First-principles data

crystal, case, theory, remark, IR band intensity per simulation cell (sum over both field directions parallel to the surface) [km/mol]
α-cristobalite SiO₂(101) surface with 4.9 single silanol groups per nm², "band of the bend of OH bonded to Hf and Si (mixed with the Si-O stretch of OH bonded to Si; bend of OH bonded to Si; the higher in wavenumber of 2 such; 2 modes per cell) at the reacting site before the step Hf-O-H* + GaMe3 → Hf-O-GaMe2* + CH4 (earlier: HfCl4 binds at O-H and loses Cl as HCl, then H2O replaces the grafted group's Cl with OH, releasing HCl (three times)), 1.6 nm² cell", DFT-PBEsol, "not checked against measurements; rough, from few k-points", 430